Task: estimate the r2SCAN meta-GGA result for NdCo12B6 (R-3m).
Answer: ΔHf -0.24 eV/atom

Q: What does r²SCAN+rVV10 give for LiIn2AsS2 (#119)?
A: The ΔHf is -0.84 eV/atom.

Q: What does r2SCAN meta-GGA give for Ni9O10 (#2)?
A: The ΔHf is -1.13 eV/atom.

Q: What does r²SCAN+U give for La2Ni2O5 (#15)?
A: The ΔHf is -2.55 eV/atom.

Q: What does r2SCAN meta-GGA give for V2WO6 (#136)?
A: The ΔHf is -2.54 eV/atom.

Task: estimate the r2SCAN meta-GGA result for Ti3ZnN (#63).
Answer: ΔHf -1.00 eV/atom

Task: estimate the r2SCAN meta-GGA result for Sc2SeS (R3m).
Answer: ΔHf -1.98 eV/atom

Q: What does r2SCAN meta-GGA give for jadeite (NaAlSi2O6) (C2/c)?
A: The ΔHf is -3.01 eV/atom.
As measured, NaAlSi2O6 (C2/c) has a formation enthalpy of -3029.9 kJ/mol (jadeite, 298 K).